DFT results

monoclinic HfO2 (P21/c), As on O's site, threefold O site, charge +1, As relaxed off the site, like an interstitial beside a vacancy | r²SCAN | distance r(As–Hf) to the 3rd nearest of the Hf atoms adjacent to As or to its site before relaxation 3.17 Å | radial force constant for the 3rd shortest As–Hf contact (counting Hf atoms neighbouring As or its unrelaxed site) 0.9 eV/Å²